At the r²SCAN level, the (010) Hf₃Ni₂Si₄ surface (C2/m, No. 12) (7.8 Å film) shows a density of states N(E) averaged over approximately E_F ± 0.2 eV of 0.433 states/eV per atom.
At the v2-sregTM level, a thin (100)-oriented layer of CaFeC (about 12 Å thick (on the ordered crystal's own axes), with Y for the outermost Ca) shows a density of states N(E) averaged over approximately E_F ± 0.2 eV of 0.678 states/eV per atom.
According to HSE06, hafnium monoboride (Cmcm, No. 63) has a density of states N(E) averaged over approximately E_F ± 0.2 eV of 0.321 states/eV per atom and an average v_F of 6.564 10⁵ m/s.
According to r2SCAN+rVV10, ScTiIrNi (F4̄3m, No. 216) has a density of states N(E) averaged over approximately E_F ± 0.2 eV of 0.790 states/eV per atom and an average v_F of 3.478 10⁵ m/s.
At the r²SCAN level, a nanosheet of TaW₂S₄Se₂ (Cm, No. 8) (2 layers) shows a density of states N(E) averaged over approximately E_F ± 0.2 eV of 0.331 states/eV per atom.
According to r2SCAN+rVV10, the (110) Ti₃Ni₅ surface (P4/mmm, No. 123) (4.3 Å film) has a density of states N(E) averaged over approximately E_F ± 0.2 eV of 0.933 states/eV per atom.
At the PBEsol level, the (100) surface of SrFeCoSi2 (I-4m2) (5.9 Å film) shows a density of states N(E) averaged over approximately E_F ± 0.2 eV of 0.769 states/eV per atom, a near-E_F spin polarization of -31.86 % and a max. atomic spin moment m_s of 1.679 μ_B.
At the PBEsol level, the (110) Ag₃Cu₂ surface (P4mm, No. 99) (4.0 Å film) (remark: doubtful) shows a density of states N(E) averaged over approximately E_F ± 0.2 eV of 0.243 states/eV per atom.